Computed values

Crystal & Symmetry & Case & Method & Remark & Formation energy [eV] \\
\hline
ordered Y$_2$Ge$_{0.5}$Sn$_{0.5}$Se & No. 119 & neutral point defect V$_{Ge}$, 32-atom supercell, referenced to the pure elements & r²SCAN & - & 2.7 \\
TaMoS4 & P-6m2 & neutral Ta-on-Mo antisite, 24-atom cell, from the pure elements & SCAN & doubtful: it includes the strain energy of another functional's geometry & -0.6 \\
SbTeCl & P3m1 & neutral Te-on-Cl antisite, 27-atom cell, from the pure elements & PET-OMat-S+D3(BJ) (machine-learned potential) & - & 1.6 \\
CaAu$_{10}$Cu$_2$ & No. 2 & neutral point defect Au$_{Cu}$, 26-atom supercell, referenced to the pure elements & HSE & doubtful: it includes the strain energy of another functional's geometry & 0.3 \\
TiVInC & No. 186 & neutral point defect Ti$_{i}$, 32-atom supercell, referenced to the pure elements & r²SCAN & - & 5.5 \\
LaMn2Rh3 & P6/mmm & neutral Mn vacancy, 36-atom cell, from the pure elements & GGA-PBEsol & - & 1.1 \\
Ti2TaSn & P42/mmc & neutral Ti vacancy, 32-atom cell, from the pure elements & PET-OMAD-S (machine-learned potential) & - & 2.0 \\
ordered W$_{0.25}$Mo$_{0.75}$S$_{0.75}$Se$_{1.25}$ & No. 1 & neutral point defect V$_{Se}$ (site 1 of 5), 24-atom supercell, referenced to the pure elements & vdW-DF-cx & doubtful: it includes the strain energy of another functional's geometry & 3.0 \\
W2V2S5Te3 & Pm, #6 & W_V× center (5-fold site), relative to the pure elements, supercell of 24 atoms & DFT-LDA & doubtful: it includes the strain energy of another functional's geometry & 0.3 \\
Cs2ScCoBr6 & P-3m1 & neutral Br vacancy, 30-atom cell, from the pure elements & GGA-PBEsol & - & 3.2 \\
ordered W$_{0.5}$Mo$_{0.5}$S$_{0.5}$Se$_{1.5}$ & No. 11 & neutral point defect W$_{Mo}$, 24-atom supercell, referenced to the pure elements & PET-OMat-S+D3(BJ) (machine-learned potential) & - & 0.3 \\
Hf$_3$NbAl$_2$C$_2$ & No. 156 & neutral point defect C$_{Al}$ (next to 6 Al and 6 Hf), 32-atom supercell, referenced to the pure elements & GGA-PBEsol & - & 3.4 \\